Computed values

crystal, symmetry, case, functional, D(E) averaged from about 0.2 eV below to about 0.2 eV above EF [states/eV per atom]
TiMo4, I4/m, -, DFT (PBE), 0.624
Au3Ag, C2/m, "(010) surface, 7.2 Å film", DFT (PBEsol), 0.301